Calculated properties

- Gd0.125Bi0.875VO4 in I4_1/amd, random substitutional alloy: HSE calculated bandgap 3.89 eV
- B2 FeCo(110) surface, FeCo termination above FeCo: r²SCAN isotropic surface stress f (tensile positive) 2.5 N/m
- Ba6ZrO8(100) surface in Fm-3m, Ba2ZrO4 termination above O, from the bulk band edges: r²SCAN ionisation energy 4.02 eV
- ZnMnSnF6(10-12) surface in P-31c, 2 F termination above F, from the bulk band edges: HSE EA 2.46 eV
- Ga2O3, N hopping between interstitial positions, β-phase, q = +3: RPA+ on r²SCAN's orbitals (remark: this method missed its lab check) Em along [0 1 0] 0.64 eV
- Ag2SnTe2Se in Cmc2_1, N_Se defect: r²SCAN+rVV10 with HSE06 band edges E(-/0) - E_VBM 0.08 eV, E_CBM - E(-/0) 0.45 eV
- CmOAt in P4/nmm: r²SCAN+rVV10 minimum Cm–O interatomic distance 2.33 Å, minimum Cm–At interatomic distance 3.47 Å
- CaWO4 in I41/a, Ca on W's site: DD-RSH-CAM (remark: further charges may be stable) E(-/0) - E_VBM 3.13 eV, E_CBM - E(-/0) 4.20 eV, E(2-/-) - E_VBM 3.89 eV, E_CBM - E(2-/-) 3.45 eV, E(4-/2-) - E_VBM 3.98 eV, E_CBM - E(4-/2-) 3.36 eV
- Ba3CoNb2O9(01-12) surface in P-3m1, half a plane of O termination above BaNbO: r²SCAN+U sphere-integrated magnetisation of the outermost cobalt atoms 2.58 Bohr magnetons
- Hf4CoP in P4/mcc, (100) surface, ending in half a plane of P over Hf: r²SCAN work function 3.93 eV
- monoclinic HfO2 in P2_1/c, C_O–Sr_Hf: HSE metastable E(2+/3+) - E_VBM 1.89 eV, metastable E_CBM - E(2+/3+) 3.80 eV, metastable E(-/0) - E_VBM 3.21 eV, metastable E_CBM - E(-/0) 2.48 eV
- stannite Cu2MnSnSe4(103) surface in I-42m, half a plane of Mn termination above Se: r²SCAN sphere-integrated magnetisation of the outermost manganese atoms 4.02 Bohr magnetons
- defect chalcopyrite CdAl2Te4, Al_Cd defect: r²SCAN+rVV10 with HSE06 band edges zero-phonon transition energy for hole capture by the q = -1 defect 2.08 eV, lattice relaxation energy for hole capture by the -1 charge state 0.68 eV, luminescence band maximum for radiative capture of a hole by the defect with charge -1 1.40 eV, photoluminescence linewidth at 300 K for recombination of a valence-band hole with the defect in charge state -1 0.45 eV
- BaNi2Ge in Pmmn, (001) surface, ending in Ba over Ni2Ge: r²SCAN isotropic surface stress f (tensile positive) 1.1 N/m
- AgCuS in Pnma, Cl_S defect, optimal growth conditions for forming the defect: r²SCAN with HSE06 band edges formation energy ΔEf with the Fermi level at the center of the bandgap 1.31 eV
- CuGa2AsTe2 in I-4m2, Nd on Cu's site: r²SCAN+rVV10 with HSE06 band edges (remark: further charges may be stable; 4f levels left out) E(+/2+) - E_VBM 0.60 eV, E_CBM - E(+/2+) 0.34 eV, E(0/+) - E_VBM 0.65 eV, E_CBM - E(0/+) 0.29 eV